Q: What does r2SCAN+SOC give for a RhSn2(101) slab [I4/mcm] (6.4 Å film)?
A: The workfunction is 4.39 eV.

Q: What does HSE03 give for a (010) film of TiRu3Al2 (about 13 Å thick ({110} on the underlying cubic axes), with Ag for the outermost Al)?
A: The workfunction is 4.60 eV.

Q: What does optB88-vdW give for an ordered LaHf0.5Zr0.5Pt(001) slab [Ibam] (9.3 Å film)?
A: The workfunction is 3.21 eV.

Task: estimate the HSE06 result for the (0001) surface of MoIr3 [P63/mmc] (6.6 Å film).
Answer: workfunction 5.51 eV

Task: estimate the r²SCAN result for an Al3Fe2Pt(110) slab [P4/mmm] (8.2 Å film) (remark: doubtful).
Answer: workfunction 4.77 eV

Task: estimate the SG4 result for a Co3IrNb2(10-10) slab [P63/mmc] (4.1 Å film).
Answer: workfunction 3.97 eV

Task: estimate the vdW-DF3-opt1 result for a LaNi4Y2Zn2(010) slab [C2/m] (4.1 Å film).
Answer: workfunction 2.88 eV

Task: estimate the r²SCAN result for a Rh5V4(110) slab [I4/mmm] (11.3 Å film).
Answer: workfunction 4.63 eV

Q: What does r2SCAN+SOC give for a Ge3Nb4Ti(101) slab [I4/mcm] (11.2 Å film)?
A: The workfunction is 4.09 eV.

Task: estimate the PBEsol result for a sheet of Sn2S3Te (remark: doubtful).
Answer: workfunction 5.53 eV

Task: estimate the rev-vdW-DF2 result for a Bi2Ni(110) slab [Pa-3] (9.2 Å film).
Answer: workfunction 4.22 eV

Task: estimate the HISS result for the (110) surface of W5As4 [I4/m] (20.3 Å film).
Answer: workfunction 4.22 eV

Task: estimate the PBEsol result for a BiC2GaSc4(11-20) slab [P-6m2] (8.4 Å film).
Answer: workfunction 2.94 eV

Q: What does HSE06 give for a marcasite-type nickel diselenide(100) slab (4.8 Å film)?
A: The workfunction is 4.87 eV.

Q: What does optB88-vdW give for an AlBiPt2Zr2(110) slab [I-42d] (11.2 Å film)?
A: The workfunction is 3.74 eV.

Q: What does PBEsol give for the (11-20) surface of CrNbCN [R3m] (9.2 Å film)?
A: The workfunction is 4.10 eV.

Q: What does HISS give for a NiPt2Y3(101) slab [P4/mmm] (13.0 Å film)?
A: The workfunction is 3.58 eV.

Task: estimate the PBEsol+D3(BJ) result for a (110) slab of F6K2NaZn (about 9 Å thick, with Cl for the outermost F).
Answer: workfunction 6.10 eV

Q: What does PBEsol give for a B27-titanium monoboride(110) slab (4.1 Å film)?
A: The workfunction is 3.99 eV.

Task: estimate the HSE06 result for a (10-11) slab of Nb6Ni7 (about 8 Å thick).
Answer: workfunction 4.16 eV

Task: estimate the HSE06 result for an AgIn5Ni2Pd2(11-20) slab [P3m1] (4.4 Å film).
Answer: workfunction 4.32 eV

Task: estimate the HSE06 result for an Ir8Nb(100) slab [I4/mmm] (8.2 Å film).
Answer: workfunction 4.62 eV

Task: estimate the r2SCAN+SOC result for the (110) surface of Ge3Te4 [C2/m] (11.4 Å film).
Answer: workfunction 4.86 eV

Task: estimate the WC result for a (110) slab of MgMnPtRh (about 9 Å thick, with Cd for the outermost Mg).
Answer: workfunction 4.44 eV